First-principles data

Within r²SCAN+rVV10, Nb on Mg's site in Mg3CdTe4 in P-43m (an ordered alloy) (remark: the spin is unsure) is found to have a Nb site-projected magnetic moment inside the PAW augmentation sphere, defect charge 0 of 1.98 μ_B.